Computed values

Q: What does DD-PBE0 on HSE06 geometries give for P_Si–Y_Hf in hafnon (hafnium orthosilicate) (charge +1, spin 1/2, about Cs symmetry, nucleus: P with 4 O at 1.53 to 1.54 Å, part of the defect, 5.28 Å from the atom with the most spin) (remark: the isotropic part lacks core polarization)?
A: The isotropic ³¹P hyperfine coupling constant is -0.03 MHz and the axial hyperfine parameter b of phosphorus-31 (with A∥ = a + 2b) is 0.16 MHz.

Q: What does DD-PBE0 on HSE06 geometries give for Zn on Ga's site next to Zn on Ga's site in zinc-blende GaP (space group F-43m) (charge -1, spin 1/2, about C2v symmetry, nucleus: P with 4 Ga at 2.35 to 2.37 Å, 3.84 Å from the atom with the most spin, mean of 4 alike) (remark: probably depends on the cell's size; the isotropic part lacks core polarization)?
A: The isotropic ³¹P hyperfine coupling constant is 3.69 MHz and the axial hyperfine parameter b of phosphorus-31 (with A∥ = a + 2b) is 7.71 MHz.

Task: estimate the hybrid DFT (HSE06) result for In_P in InP (indium(III) phosphide) (charge +2, spin 1, about C3v symmetry, nucleus: P with 4 In at 2.52 to 2.57 Å, 4.3 Å from the atom with the most spin, mean of 6 alike) (remark: the ground state is unsure; the isotropic part lacks core polarization).
Answer: isotropic ³¹P hyperfine coupling constant 22.6 MHz and axial hyperfine parameter b of phosphorus-31 (with A∥ = a + 2b) 10.6 MHz